First-principles data

r2SCAN gives SrMg2Ge2 in I4/mmm a formation energy of -0.5 eV per atom.
r2SCAN gives As2Co2Ti in P-3m1 (remark: doubtful: the average over energy may be far from the value at the Fermi level itself, and can even change the other way) a density of states within about 0.4 eV of the Fermi level of 0.791 states/eV per atom.
r2SCAN gives B4NbW in R-3m (2/2 SL) a density of 9.331 g/cm³, a mean distance to the nearest neighbour of 1.945 Å, a lattice constant a of 3.030 Å, a lattice constant c of 42.98 Å, a mean distance from W to its 10 nearest neighbours of 2.351 Å and a mean distance from Nb to its 10 nearest neighbours of 2.414 Å.
r2SCAN predicts that CrMoP2 in P-6m2 (4 + 4 superlattice) has a density of 6.526 g/cm³, a mean distance to the nearest neighbour of 2.375 Å, a lattice constant a of 3.166 Å, a lattice constant c of 24.60 Å, a mean distance from Mo to its 6 nearest neighbours of 2.447 Å and a mean distance from Cr to its 6 nearest neighbours of 2.333 Å.